K5AuO2At2 (No. 55) was studied in r2SCAN+rVV10, where its average Bader volume per K atom equals 20.7 Å3, its average Bader volume per Au atom equals 30.9 Å3, its average Bader volume per O atom equals 18.2 Å3 and its average Bader volume per At atom equals 54.4 Å3. La4CeN5 (No. 79) was studied in r2SCAN meta-GGA, where its lightness in the CIE L*a*b* color space equals 58, its CIELAB a* equals -4, its b* value equals -2 and its C* value in CIELAB color space equals 4.